When the removal of one surface atom as GeF(g) on initially bare Si0.5Ge0.5(100), with buckled dimers (p(2×2)), after adsorbing 13.1 F per nm² (simulation cell with a 1.23 nm² cross-section parallel to the surface) is calculated with rev-vdW-DF2//r2SCAN+rVV10 (remark: not checked against measurements; a rebuilt layer, which a real surface needn't reach; an upper bound; one random arrangement of the alloy), the minimum removal energy over the sites sampled, any ligands coming from the surface is 3.45 eV.
We ran r2SCAN meta-GGA on an In atom (bonded to 6 O; 3.03 Å from the defect) at interstitial H (charge -1; as a hydroxyl; nearest metals Zn at 2.4 Å, Ga at 2.9 Å, In at 2.9 Å, In at 2.9 Å and In at 3.0 Å) in amorphous In-Ga-Zn oxide (In:Ga:Zn = 2:1:1) (remark: not checked against measurements; a learned potential made the glass; it may ionize in a larger cell; metals trap two of the electrons, and in HSE06 such forms are almost never as stable as charge +1; without the cell's charged background, about 0.2 eV higher per unit of positive charge; with the core hole its sign may differ) and found that its initial-state In 1s core-level binding energy shift relative to the In average in the defect-free film is -0.50 eV and its defect-induced initial-state shift in the In 1s binding energy of the same atom is -0.24 eV.
We ran transition-state theory on optB88-vdW//r2SCAN+rVV10 on the reaction O-H* + Ru(EtCp)2 → O-Ru(EtCp)* + EtCpH (Ru(EtCp)2 = bis(ethylcyclopentadienyl)ruthenium) at a full inhibitor layer of (diethylamino)trimethylsilane (bound by SiMe3(NEt2) + H* → SiC3H9* + C4H11N; 2.8 per nm²) on OH-terminated amorphous SiO2 (4.1 OH nm⁻²) (surface cell area 1.45 nm², p = 10 Pa) (remark: not checked against measurements; from a constrained structure, not a true saddle; one patch of a glass that a learned potential made; the final products' energy is unknown; the slab has a lower form; with estimated vibrations) and found that its common logarithm of the net per-site reaction rate in s⁻¹ at 150 °C, competition from other reactions ignored is -58.9, its common logarithm of the net per-site reaction rate in s⁻¹ at 250 °C, competition from other reactions ignored is -48.2 and its common logarithm of the net per-site reaction rate in s⁻¹ at 350 °C, competition from other reactions ignored is -41.0.
We ran detailed balance with unit sticking on r2SCAN+rVV10//rev-vdW-DF2 on TiCl4* on Si-terminated TiSi(210) (cell axes b < c < a) (remark: the same calculation in rev-vdW-DF2 missed its lab check on binding energies) and found that its desorption rate constant at 200 °C, log10(k/s⁻¹) is -8.0, its desorption rate constant at 300 °C, log10(k/s⁻¹) is -3.6 and its desorption rate constant at 400 °C, log10(k/s⁻¹) is -0.6.